| formula | case | functional | remark | ⁶⁷Zn C_Q [MHz] | asymmetry η_Q of the quadrupole coupling tensor |
|---|---|---|---|---|---|
| amorphous InGaZnO4 (cooled at 3 K/ps) | Zn atom (bonded to 4 O; to 5 O without the defect; 2.96 Å from the defect) at an O vacancy (charge +2; the missing O was bonded to 1 In, 1 Ga and 2 Zn; nearest metals Zn at 2.2 Å, In at 2.5 Å, Ga at 2.7 Å, Zn at 3.0 Å and In at 3.5 Å) | r2SCAN | such values missed their lab check; a learned potential made the glass; includes a lasting rearrangement of the glass | 24.9 | 0.29 |